DFT results

| Crystal | Space group | Functional | Result |
|---|---|---|---|
| half-Heusler VRuSb | - | PET-OMat-S (machine-learned potential) | polycrystalline longitudinal sound velocity 5.003 km s⁻¹; aggregate shear-wave velocity V_S 2.149 km s⁻¹; θ_D^el 273.9 K |
| Ca₃MgTe₄ | P4̄3m | PET-OMat-S (machine-learned potential) | aggregate shear-wave velocity V_S 1.193 km s⁻¹; θ_D^el 115.9 K |